First-principles data

With r²SCAN+D4, we obtain for monoclinic tantalum ditelluride [C2/m, no. 12] a K0 of 37 GPa.
Calculations on Re3 Ta5 [Im-3m, no. 229] with r2SCAN meta-GGA yield a K0 of 276 GPa.